When half-Heusler YPtSb (at p = 1.5 GPa) is calculated with PBEsol (remark: without LO-TO splitting), the highest phonon wavenumber at q = 0 (without LO–TO splitting) is 190 cm⁻¹.